First-principles data

When Pt on Ga's site in wurtzite GaN [P63mc] (charge -1, spin 1, about C3v symmetry, nucleus: Ga with 4 N at 1.91 to 1.97 Å, 3.18 Å from the atom with the most spin, mean of 6 alike) is calculated with DD-PBE0 on HSE06 geometries, the C_Q(⁶⁹Ga) is -12.4 MHz and the spin density integrated over the atom's Voronoi cell is 0.009 electrons.

When substitutional In on the Ga site paired with substitutional Mg on the Ga site in β-Ga₂O₃ (charge 0, spin 1/2, on the Ga site with 6 O at a mean 2.00 Å and the Ga site with 6 O at a mean 2.00 Å, about C1 symmetry, nucleus: Ga with 4 O at 1.81 to 1.91 Å, 1.91 Å from the atom with the most spin) is calculated with DD-PBE0 on HSE06 geometries, the C_Q(⁶⁹Ga) is 33.9 MHz and the spin density integrated over the atom's Voronoi cell is -0.005 electrons.